Computed values

Task: estimate the PBEsol result for Bi2O3 (Fdd2, No. 43).
Answer: maximum first-shell bond length around oxygen 2.261 angstrom

Task: estimate the r2SCAN result for SiO2 (C2/c, No. 15) (uniaxially strained by -2.25% along [100]).
Answer: maximum first-shell bond length around oxygen 1.616 angstrom

Task: estimate the PBE result for ordered Hf0.5Ti0.5O2 (C2/m, No. 12).
Answer: maximum first-shell bond length around oxygen 2.129 angstrom

Q: What does PBEsol give for ordered Zr0.25Ti0.75O2 (Cm, No. 8) (uniaxially strained by +1% along [100])?
A: The maximum first-shell bond length around oxygen is 2.174 angstrom and the ⟨ε_⊥⟩ is -0.340 %.

Task: estimate the PBEsol result for monoclinic WO3 (P21/c, No. 14) (biaxially strained by +2% in the (001) plane).
Answer: maximum first-shell bond length around oxygen 2.100 angstrom and strain perpendicular to the (001) plane -2.430 %

Q: What does r2SCAN give for Ta2O5 (Cmmm, No. 65) (uniaxially strained by -0.8% along [100])?
A: The maximum first-shell bond length around oxygen is 2.217 angstrom and the ⟨ε_⊥⟩ is 0.230 %.

Q: What does PBEsol give for Mg2ZrO4 (Imma, No. 74)?
A: The maximum first-shell bond length around oxygen is 2.135 angstrom.

Task: estimate the LDA result for BaCu3O4 (Cmmm, No. 65) (biaxially strained by +1% in the (001) plane).
Answer: maximum first-shell bond length around oxygen 1.947 angstrom and strain perpendicular to the (001) plane -1.206 %

Q: What does PBE give for Ba3HfZr2O9 (Cmmm) (-1% biaxial strain in the (001) plane)?
A: The maximum first-shell bond length around oxygen is 2.124 angstrom and the strain perpendicular to the (001) plane is 0.557 %.

Task: estimate the r2SCAN result for TaVO5 (Cmmm) (at 6 GPa).
Answer: maximum first-shell bond length around oxygen 1.907 angstrom and relative volume variation -4.002 %

Q: What does PBEsol give for LaLuO3 (P21/m) (-1.2% biaxial strain in the (100) plane)?
A: The maximum first-shell bond length around oxygen is 2.573 angstrom and the strain perpendicular to the (100) plane is 1.358 %.

Q: What does PBEsol give for SnGeSi2O8 (P1, No. 1) (biaxially strained by -2.4% in the (001) plane)?
A: The maximum first-shell bond length around oxygen is 1.971 angstrom and the strain perpendicular to the (001) plane is 0.599 %.